Calculated properties

PBE predicts that a neutral Sn vacancy defect in ordered Sn0.125Ge0.25Si0.625 (R3m, rhombohedral) (32-atom simulation cell, with respect to the elemental phases) (remark: doubtful) has a formation energy of 2.12 eV.
PBEsol predicts that a neutral O vacancy (site 5 of 5) in HfWO5 (Pm) (28-atom cell, from the pure elements) has a formation energy of 3.86 eV.
PET-OMat-S (machine-learned potential) gives neutral antisite Ta on the Zr sublattice in ZrTa2C3 (P-3m1, trigonal) (24-atom simulation cell, with respect to the elemental phases) a formation energy of 0.81 eV.
PET-OMat-S (machine-learned potential) gives a neutral Si vacancy defect (site 1 of 5) in ordered Ge0.5Si2.5N4 (Pm, monoclinic) (28-atom simulation cell, with respect to the elemental phases) a formation energy of 11.11 eV.
PBEsol predicts that a neutral S vacancy defect in galena (PbS) (54-atom cell, S-rich growth conditions) has a formation energy of 2.16 eV.
LDA predicts that a neutral O vacancy defect (site 3 of 3) in SiO2 (Ima2, orthorhombic) (36-atom cell, Si-rich growth conditions) (remark: doubtful: it relaxed to a cell whose proportions differ from the given one's by over 8%) has a formation energy of 1.15 eV.
PET-OMat-S (machine-learned potential) predicts that a neutral Zr vacancy defect in ZrWCB (R3m, rhombohedral) (28-atom simulation cell, with respect to the elemental phases) has a formation energy of 5.74 eV.
PET-MAD-S 1.6 (machine-learned potential) predicts that a neutral Mg vacancy defect (next to 2 Al and 10 Mg) in Mg14AlBi (P-6m2, hexagonal) (32-atom simulation cell, with respect to the elemental phases) has a formation energy of 0.86 eV.
PBE+D3(BJ) gives a neutral Al vacancy defect (next to 1 Al and 3 Se) in ordered AlSe0.5S0.5 (R3m, rhombohedral) (28-atom simulation cell, with respect to the elemental phases) a formation energy of 2.57 eV.
PET-OMat-S+D3(BJ) (machine-learned potential) gives a neutral Cd vacancy defect (site 2 of 6) in Cd6SSe5 (Cm, monoclinic) (24-atom simulation cell, with respect to the elemental phases) a formation energy of 3.48 eV.
r2SCAN gives a neutral H interstitial defect in AuGa2 (Fm-3m, cubic) (24-atom cell, Ga-rich growth conditions) a formation energy of 0.91 eV.
LAK predicts that a neutral S vacancy defect in ordered Sn0.5Ge0.5S0.5Se0.5 (R3m, rhombohedral) (28-atom simulation cell, with respect to the elemental phases) (remark: doubtful: it includes the strain energy of another functional's geometry) has a formation energy of 1.81 eV.